Computed values

- ruthenium (Ru) (P6₃/mmc), Brᵢ, ground-state configuration, Br adjacent to 4 Ru: r2SCAN shortest bromine-ruthenium distance 2.14 angstrom, Br offset from the nearest ideal Ru position 1.47 angstrom